DFT results

With r2SCAN meta-GGA, we obtain for Co14Cu [P42/mnm] a minimum anti-site pair energy of -0.12 eV.

Calculations on Ca3Ni4Sn4 [I-43m] with r2SCAN meta-GGA yield a minimum anti-site pair energy of 1.66 eV.